{"compound": "Cu2MnAl Heusler alloy", "space_group": "Fm-3m", "system": "dilute Sn solute", "method": "r2SCAN", "remark": "it replaces Al; with a chemical potential of -0.54 eV for the replaced atom", "solution enthalpy referenced to the pure solute element [eV]": 0.43}